r2SCAN+rVV10 gives magnesium telluride (MgTe) in R3m (remark: without LO-TO splitting) a highest-frequency Γ mode without LO–TO splitting of 277 1/cm. r²SCAN gives PdP$_{2}$O$_{6}$ in Pmna (remark: without LO-TO splitting) a highest-frequency Γ mode without LO–TO splitting of 1200 1/cm.